{"compound": "ordered In0.25Ga0.75P0.75As0.25", "space_group": "Amm2, No. 38", "system": "+1% uniaxial deformation along [001]", "method": "HSE06", "remark": "without LO-TO splitting", "ω_max(Γ) [cm⁻¹]": 364}
{"compound": "BaBiBS4", "space_group": "C2/m", "method": "r²SCAN", "mean electronic dielectric constant ε_∞": 5.806, "long-wavelength index of refraction (isotropic average)": 2.409}
{"compound": "Be3SeTe3Zn", "space_group": "Pm, No. 6", "system": "+1% isotropic strain within the (100) plane", "method": "r²SCAN", "theoretical minimum direct band gap [eV]": 1.995}
{"compound": "Sc2Au2CdCu", "space_group": "I4/mmm", "method": "HISS", "theoretical band gap [eV]": 0.00}
{"compound": "As2B3Sb", "space_group": "I-4m2, No. 119", "system": "[001]–[110] shear strain: +6.75%", "method": "r²SCAN", "lowest zone-centre optic mode frequency (negative when imaginary) [cm⁻¹]": 138.5, "lattice thermal conductivity (κ_xx + κ_yy + κ_zz)/3 at room temperature [W/(m K)]": 264.4, "in-plane (⊥ c) lattice thermal conductivity at room temperature [W/(m K)]": 313.2, "directionally averaged lattice thermal conductivity at room temperature without isotope scattering [W/(m K)]": 319.1}
{"compound": "CN3NbZr3", "space_group": "Pmm2, No. 25", "method": "r²SCAN", "remark": "doubtful: the k-mesh, or the interpolation on it, may be too coarse", "electronic DOS in a window of about ±0.2 eV centered on the Fermi energy [states/eV per atom]": 0.328}
{"compound": "GaTeY2", "space_group": "R-3m, No. 166", "method": "vdW-DF3-opt1", "ΔH_f [eV per atom]": -1.02}
{"compound": "In5NP4", "space_group": "Imm2, No. 44", "method": "GFN1-xTB (tight binding)", "remark": "without LO-TO splitting", "ω_max(Γ) [cm⁻¹]": 407}
{"compound": "CoZn2Al6", "space_group": "P-62m", "method": "SevenNet-0 (machine-learned potential)", "remark": "doubtful: it relaxed to a cell whose proportions differ from the given one's by over 8%", "stiffness matrix element C44 [GPa]": 0.30, "Poisson's ratio (Voigt–Reuss–Hill average)": 0.478}
{"compound": "GeLiOsV", "space_group": "F-43m, No. 216", "method": "r²SCAN", "harmonic average of the effective mass of holes over crystal directions [m₀]": 0.548}
{"compound": "AuBa2O6Sc", "space_group": "Fm-3m, No. 225", "method": "r²SCAN", "density ρ [g cm⁻³]": 7.411, "mean nearest-neighbour (NN) spacing [Å]": 2.192, "a-axis lattice constant [Å]": 8.188, "mean distance d_avg of the 6 nearest atoms from the Sc site [Å]": 2.089}
{"compound": "As4La3Y", "space_group": "Cmmm, No. 65", "method": "HSE06", "mean atomic volume [A^3/atom]": 28.3}
{"compound": "KNaO", "space_group": "P4/nmm, No. 129", "method": "rVV10", "mean atomic volume [A^3/atom]": 16.6}
{"compound": "Ti2TaC2", "space_group": "C2/c", "method": "PBEsol", "lowest zone-centre optic mode frequency (negative when imaginary) [cm⁻¹]": 150.2, "λ_ep": 0.383, "average distance an electron travels between collisions at room temperature [nm]": 6.731}
{"compound": "S2Sc2Te", "space_group": "R3m, No. 160", "method": "LDA", "electronic DOS in a window of about ±0.2 eV centered on the Fermi energy [states/eV per atom]": 0.261}
{"compound": "Ag2InNi", "space_group": "I4/mmm, No. 139", "system": "cell parameters taken from AuAg2In", "method": "HISS", "magnetic moment [μB per atom]": 0.24}
{"compound": "Nb6PtAu", "space_group": "Pm-3", "method": "MS1", "electronic DOS in a window of about ±0.4 eV centered on the Fermi energy [states/eV per atom]": 1.054}
{"compound": "PtSiSn2Sr", "space_group": "I4mm, No. 107", "method": "HSE06", "theoretical band gap [eV]": 0.00}
{"compound": "Ag3Al6In", "space_group": "P-3m1, No. 164", "method": "HSE06", "theoretical band gap [eV]": 0.00}
{"compound": "ordered Cd0.25Hg0.25Zn0.5S", "space_group": "I-42m, No. 121", "method": "r2SCAN+D3(BJ)", "effective mass of electrons [m₀]": 0.15}
{"compound": "AgCuHgSe4Sn", "space_group": "I-4, No. 82", "method": "r2SCAN0", "theoretical minimum direct band gap [eV]": 1.020}
{"compound": "B1 zirconium monocarbide", "expt.": "a = 4.698 Å (cubic), density = 6.51 g/cm³ (cubic, NaCl-type, X-ray density)", "method": "r²SCAN", "a-axis lattice constant [Å]": 4.711, "density ρ [g cm⁻³]": 6.557, "mean nearest-neighbour (NN) spacing [Å]": 2.356, "shortest C–X distance (X in the first shell) [Å]": 2.356, "longest center-to-vertex distance in the C coordination polyhedron [Å]": 2.356}
{"compound": "Au2MgSc", "space_group": "P4/mmm, No. 123", "method": "PBEsol", "lowest zone-centre optic mode frequency (negative when imaginary) [cm⁻¹]": 65.60, "ρ_ab (phonon-limited, 300 K) [μΩ-cm]": 14.38, "phonon-limited resistivity along the c axis at room temperature [μΩ-cm]": 11.72, "λ_ep": 0.438, "average distance an electron travels between collisions at room temperature [nm]": 7.676}
{"compound": "BrTeY", "space_group": "P4/nmm, No. 129", "method": "vdW-DF2", "theoretical minimum direct band gap [eV]": 0.913}
{"compound": "LaPtZn2", "space_group": "R3m, No. 160", "method": "r²SCAN", "ρ_ab (phonon-limited, 300 K) [μΩ-cm]": 33.44, "phonon-limited resistivity along the c axis at room temperature [μΩ-cm]": 107.8, "λ_ep": 0.779, "average distance an electron travels between collisions at room temperature [nm]": 3.734}
{"compound": "AlIrMnTa", "space_group": "F-43m, No. 216", "method": "SevenNet-0 (machine-learned potential)", "mean atomic volume [A^3/atom]": 14.5}
{"compound": "AsLi2S4Tl", "space_group": "I-42m, No. 121", "method": "PBEsol", "mean atomic volume [A^3/atom]": 21.6}
{"compound": "PtS4Se2Ti2", "space_group": "P3m1, No. 156", "method": "LDA", "ΔH_f [eV per atom]": -1.05}
{"compound": "AgAuRb2Se2", "space_group": "C2/m, No. 12", "method": "HSE06", "theoretical minimum direct band gap [eV]": 2.485}
{"compound": "Hf2ZrCN2", "space_group": "P3m1", "method": "OFR2", "electronic DOS in a window of about ±0.2 eV centered on the Fermi energy [states/eV per atom]": 0.270}
{"compound": "CoB (cobalt monoboride)", "space_group": "P6_3/mmc, No. 194", "method": "optB88-vdW", "electronic DOS in a window of about ±0.2 eV centered on the Fermi energy [states/eV per atom]": 0.195, "mean Fermi speed [10⁵ m/s]": 5.361}
{"compound": "HgYOSe", "space_group": "C2", "method": "PBEsol", "mean distance d_avg of the 4 nearest atoms from the Y site [Å]": 2.218}